Computed values

According to r2SCAN, SnGaPt2Ca (P4/nmm) has a formation energy of -0.84 eV/atom. At the r2SCAN level, PdSr2K3O6 (C2/m) shows a formation energy of -1.69 eV/atom. At the r2SCAN level, Au5Ca4Si2 (P2/m) shows a formation energy of -0.69 eV/atom. At the r2SCAN level, K4IrH6 (Im-3m) shows a formation energy of -0.36 eV/atom. At the r2SCAN+rVV10 level, pentaborane (I4mm) shows a formation energy of -0.04 eV/atom. According to r2SCAN, Zr3NbSn2C2 (P3m1) has a formation energy of -0.77 eV/atom. At the r2SCAN level, Ca2Rh2AsP (Pmc21) shows a formation energy of -1.06 eV/atom. According to r2SCAN, Na4AgCl5 (Immm) has a formation energy of -1.80 eV/atom. According to r2SCAN, GaVMg14 (Amm2) has a formation energy of 0.02 eV/atom. According to r2SCAN, WRaN3 (C2/m) has a formation energy of -0.71 eV/atom. At the r2SCAN+rVV10 level, PaCuBa2S5 (Cmc2_1) shows a formation energy of -1.91 eV/atom. According to r2SCAN, Hf2TiNiPd3As4 (Pm) has a formation energy of -0.80 eV/atom. According to r2SCAN, BiCaCsF6 (Imma) has a formation energy of -3.17 eV/atom. According to r2SCAN, AuInGeSe3 (Cmcm) has a formation energy of -0.33 eV/atom. According to r2SCAN+rVV10, Ca6RhPd (C2/m) has a formation energy of -0.27 eV/atom. According to r2SCAN, InNi2Sc2 (P4/mbm) has a formation energy of -0.53 eV/atom. At the r2SCAN level, W2Ra4Na2O11 (Amm2) shows a formation energy of -2.71 eV/atom. At the r2SCAN level, NbBiRa2O6 (R-3) shows a formation energy of -2.64 eV/atom. According to r2SCAN+U+rVV10, WBr2Cl2 (C2/m) has a formation energy of -0.76 eV/atom. At the r2SCAN level, PtFeZr4 (P4/mcc) shows a formation energy of -0.40 eV/atom. According to r2SCAN+rVV10, Yb2Cu3Te4O12Cl4 (P-1) has a formation energy of -1.58 eV/atom. According to r2SCAN, Th2Ge (I4/mcm) has a formation energy of -0.64 eV/atom. At the r2SCAN+rVV10 level, PdBr3 (C2/c) shows a formation energy of -0.35 eV/atom. At the r2SCAN level, Zn2Pt2ScCa (P-3m1) shows a formation energy of -0.86 eV/atom. At the r2SCAN level, Ir3WV2 (P4/mmm) shows a formation energy of -0.46 eV/atom. According to r2SCAN, BaCaZnSn (F-43m) has a formation energy of -0.50 eV/atom. At the r2SCAN level, Ga2CuMg8 (C2/m) shows a formation energy of -0.07 eV/atom. According to r2SCAN, Sc2Y6La (P-62m) has a formation energy of 0.08 eV/atom. At the r2SCAN level, W2GdCsO8 (P-3m1) shows a formation energy of -2.70 eV/atom. According to r2SCAN, PuSb4O12 (Im-3) has a formation energy of -1.79 eV/atom. According to r2SCAN, CuPt3La2P4 (P-4m2) has a formation energy of -1.09 eV/atom. According to r2SCAN, Ti4Te5S (C2/m) has a formation energy of -0.93 eV/atom.